Simulation summary

Mn2Ni3GeO8 (space group R3m); r²SCAN+U; theoretical density: 5.60 g/cm^3; energy above the lowest-energy combination of other phases: 62 meV/atom